transition-state theory on HSE06-D3(BJ)//r2SCAN+rVV10 gives the reaction Ge2H6(g) → GeH3* + GeH3* (dissociative adsorption) at two neighbouring rebonded atoms at a step's foot (bare Si and bare Si) on stepped Si(001)-(2×1) with rebonded SB steps, H-terminated except at the reaction site (4.73 nm² simulation cell) (remark: r2SCAN+rVV10 missed its lab check on barriers) a log10(k/s⁻¹) from the adsorbed state at 800 °C of 10.6 and a log10(k/s⁻¹) from the adsorbed state at 1000 °C of 10.9.
transition-state theory on r2SCAN+rVV10 predicts that the reaction O-SiMe3* + O3 → O-SiMe2(CH2-OOOH)* (oxidant's insertion; following O-H* + SiMe3(NMe2) → O-SiMe3* + HNMe2; the grafted Si is bonded to one O of the surface) on α-cristobalite SiO₂(101) terminated by 4.9 non-geminal single silanol groups per nm² (1.63 nm² simulation cell) (remark: not checked against measurements; a spin crossing wasn't calculated; one determinant describes ozone poorly) has a log10(k/s⁻¹) from the adsorbed state at 300 °C of 7.9 and a log10(k/s⁻¹) from the adsorbed state at 400 °C of 8.6.
transition-state theory on RPBE//r2SCAN+rVV10 predicts that the reaction H* + H* → H2(g) (recombinative desorption) at two top atoms that surface each other across a trough (Si-H and Ge-H) on (110) face of silicon capped with hydrogen atoms (1.25 nm² simulation cell) (remark: r2SCAN+rVV10 missed its lab check on barriers) has a log10 of the rate constant in s⁻¹ at 400 °C of -0.2, a log10 of the rate constant in s⁻¹ at 600 °C of 3.2, a log10 of the rate constant in s⁻¹ at 800 °C of 5.4 and a log10 of the rate constant in s⁻¹ at 1000 °C of 6.9.